Simulation summary

* the reaction H2* → 2 H* on Mo(321) precovered with 10.8 O per nm², 1.11 nm² cell: harmonic transition-state theory on optB88-vdW//rev-vdW-DF2 (remark: the same calculation in rev-vdW-DF2 missed its lab check on clean surfaces' barriers; may be too fast, as any rise to the separated fragments isn't counted) log10 of the reverse rate coefficient in s⁻¹ per surface site at 300 °C, for unit coverages of the reacting species 2.1
* t-phase ZrO2 (P42/nmc) with 6.25% Ga (cation-site basis) and 1.56% compensating O vacancies (O-site basis), in-plane lattice fixed to the polar phase's (001) plane at 0% biaxial strain, most stable orientation of this phase, one Zr30Ga2O63 special quasirandom structure: HSE06 on r2SCAN+rVV10 geometries (remark: not checked against measurements) theoretical band gap (counting any defect levels) 5.42 eV
* amorphous phase of In-Ga-Zn-O with 2:1:1 cation stoichiometry, O atom (bonded to 2 In, 1 Ga and 1 Zn; 3.59 Å from the defect) at an O vacancy holding two H (charge 0; as two H on metals; the missing O was bonded to 3 In and 1 Zn; nearest metals In at 2.0 Å, In at 2.2 Å, In at 2.3 Å, Zn at 3.1 Å and Ga at 3.6 Å): HSE06 on r2SCAN geometries (remark: such values missed their lab check; a learned potential made the glass) ¹⁷O quadrupolar coupling constant C_Q -1.31 MHz
* unsupported (011) nanosheet comprising 8 cationic layers of orthorhombic Pca21-ZrO2, polar direction c, strained +1.5% along both in-plane directions, compensating ions added per 39 Å² cell: 1 OH⁻ on the positive side, 1 H⁺ on the negative side: r2SCAN+rVV10 (remark: not checked against measurements) polar displacement at the film center normalized to the bulk value (along the bulk polar direction) 109 %, mid-film cation–anion polar displacement (in-plane magnitude) 0.213 angstrom, polar displacement of cations relative to anions at the film center, toward the positive surface 0.210 angstrom